Simulation summary

According to r2SCAN, Nb6Mn3O11 (space group P-3m1) has an E_form of -2.37 eV/atom. At the HSE06 level, Al2CuAgS4 (space group I-4) shows an E_form of -0.94 eV/atom. At the r2SCAN+rVV10 level, Y2Ge (space group Pnma) shows an E_form of -0.78 eV/atom. At the r2SCAN level, Hf3O (space group R-3c) shows an E_form of -1.46 eV/atom. At the r2SCAN+rVV10 level, Hg2Ni2Tm3 (space group Cmmm) shows an E_form of -0.57 eV/atom. According to r2SCAN, VSCl (space group I-4m2) has an E_form of -1.40 eV/atom. At the r2SCAN level, TiTa3N4 (space group Pm-3m) shows an E_form of -1.24 eV/atom. According to r2SCAN, ScCu2Si2 (space group I4/mmm) has an E_form of -0.53 eV/atom.